With DFT-r2SCAN, we obtain for Na3Tm2ScS6 in C2/m a mean atomic volume of 21.3 Å³/atom. Calculations on Zr3Pt4Zn2 in C2/m with DFT-r2SCAN yield an average Zr Bader charge of 1.81 e, an average Pt Bader charge of -1.42 e and an average Zn Bader charge of 0.13 e.